When C substituting for P (next to 1 Ga and 3 In) in In5GaP6 (space group P2) (1 in 12) is calculated with HLE17, the computed largest energy gap near the Fermi level is 0.950 eV and the computed electronic gap between occupied and empty levels is 0.000 eV.